Calculated properties

Compound, Symmetry, System, Functional, Result
hexagonal iridium tantalum oxide IrTa₃O₉, P6₃22, "gap: HSE06, wavelength: 589, thickness: 500", r²SCAN with independent particles and HSE06's gap, polarization anisotropy of the absorption onset 0.00 eV; α at λ = 589 nm 0.00 per μm; photovoltaic efficiency limit for an absorber thickness of 500 nm 1.5 %; independent-particle electronic dielectric constant 5.67; Abbe number 16.4
rhombohedral chromium rhodium oxide Cr₃Rh₂O₁₂, R3̄, -, r²SCAN+U with independent particles and r²SCAN+U's gap, polarization anisotropy of the absorption onset 0.02 eV; independent-particle electronic dielectric constant 9.35; α at λ = 589 nm 33.77 per μm; photovoltaic efficiency limit for an absorber thickness of 30 nm 21.3 %
BiNbO4, C2/c, "gap: HSE06, wavelength: 450, thickness: 500", r²SCAN with independent particles and HSE06's gap, polarization anisotropy of the absorption onset 0.36 eV; α at λ = 450 nm 0.00 per μm; photovoltaic efficiency limit for an absorber thickness of 500 nm 0.2 %; independent-particle electronic dielectric constant 5.79; Abbe number 18.5
trigonal GaGeSe, P3̄m1, -, r²SCAN+D4 with independent particles and HSE06's gap, polarization anisotropy of the absorption onset 1.45 eV; photovoltaic efficiency limit for an absorber thickness of 500 nm 24.8 %; independent-particle electronic dielectric constant 8.89; α at λ = 589 nm 2.24 per μm
monoclinic Ba₁₃GeO₁₄, P2₁/m, "gap: HSE06, wavelength: 589, thickness: 500", r²SCAN with independent particles and HSE06's gap, polarization anisotropy of the absorption onset 1.62 eV; α at λ = 589 nm 2.85 per μm; photovoltaic efficiency limit for an absorber thickness of 500 nm 26.5 %; independent-particle electronic dielectric constant 4.01
monoclinic Li₁₂B₂P₃O₄(PO₄)₃, P2₁, -, r²SCAN with independent particles and HSE06's gap, polarization anisotropy of the absorption onset 1.51 eV; independent-particle electronic dielectric constant 3.39; photovoltaic efficiency limit for an absorber thickness of 500 nm 7.4 %; α at λ = 589 nm 0.00 per μm
hexagonal ordered WTe₀.₅Se₁.₅, P6̄m2, -, r²SCAN with independent particles and HSE06's gap, polarization anisotropy of the absorption onset 0.60 eV; independent-particle electronic dielectric constant 11.44; photovoltaic efficiency limit for an absorber thickness of 500 nm 20.5 %; α at λ = 589 nm 5.16 per μm
inverse trirutile V₂WO₆, -, -, r²SCAN+U with independent particles and r²SCAN+U's gap, polarization anisotropy of the absorption onset 0.38 eV; independent-particle electronic dielectric constant 7.78; α at λ = 589 nm 15.25 per μm; photovoltaic efficiency limit for an absorber thickness of 30 nm 12.0 %